DFT results

r2SCAN meta-GGA run on AlZn2Ba (space group R3m) finished: density of states within about 0.4 eV of the Fermi energy = 0.615 states/eV per atom